{"formula": "amorphous Si3N4 with 4.3 NH2 and 4.3 NH per nm²", "case": "tricarbonyl(trimethylenemethane)ruthenium adsorbed on a full inhibitor layer of dichlorodimethylsilane (bound by SiMe2Cl2 + H* → SiC2H6Cl* + HCl; 2.6 per nm²), 1.16 nm² cell", "xc": "optB88-vdW//r2SCAN+rVV10", "remark": "not checked against measurements; one patch of a glass that a learned potential made; the slab has a lower form", "non-dissociative adsorption energy (negative if bound) [eV]": -0.73}
{"formula": "clean molybdenum (110) surface", "case": "dicarbonyl(methylcyclopentadienyl)(nitrosyl)molybdenum adsorbed on a full inhibitor layer of butanethiol (bound by BuSH → C4H9S* + ½ H2; 5.9 per nm²), less one molecule per cell,, 1.54 nm² cell", "xc": "rev-vdW-DF2//r2SCAN+rVV10", "remark": "not checked against measurements; it binds more strongly between the inhibitors", "non-dissociative adsorption energy (negative if bound) [eV]": -0.36}